Simulation summary

We ran r²SCAN on Ni2AlSi3 (P-4m2, #115) and found that its K_0 is 165 GPa.

We ran r²SCAN on MgZnSn (F-43m) and found that its cell volume per atom is 22 A^3/atom.

When CoHPO3·H2O (Pca21, #29) is calculated with r2SCAN+rVV10, the modulus of rigidity (G) is 27 GPa and the Young's modulus is 69 GPa.

When TlLa4Te3 (I4/mmm, #139) is calculated with r2SCAN+rVV10, the cell volume per atom is 34 A^3/atom.

We ran r²SCAN on the (0001) surface of RhPt (R-3m, #166) and found that its surface energy σ is 2.0 J/m2.

When the neutral V_Te defect in InSnTe (R-3m, #166) is calculated with r2SCAN+rVV10, the net moment change per monovacancy (ΔM_vac) is 0.00 Bohr magnetons.

When Pd5TlAs (P4/mmm, #123) is calculated with r²SCAN, the cell volume per atom is 17 A^3/atom.

We ran r2SCAN+rVV10 on YVB4 (Pbam, #55) and found that its modulus of rigidity (G) is 207 GPa and its Young's modulus is 471 GPa.

When MgZr2Cu (P4/mmm) is calculated with r²SCAN, the K_0 is 80 GPa.

When the (101) surface of Zn2SiSe4 (I-42m) is calculated with r²SCAN, the valence band maximum below the vacuum level is 6.0 eV.

When FeAlTiO5 (C2/m, #12) is calculated with r2SCAN+U, the highest magnetic moment on any atom is 3.86 Bohr magnetons, the magnetization is 0.00 T and the min(E_non-FM) − E_FM is -110 meV per magnetic atom.

We ran r2SCAN, against HSE06's band edges on the Fe_Al defect in ordered Ga0.875Al0.125As (F-43m, #216) and found that its acceptor CTL w.r.t. VBM is 0.73 eV and its deepest defect level measured from the nearest band edge is 0.73 eV.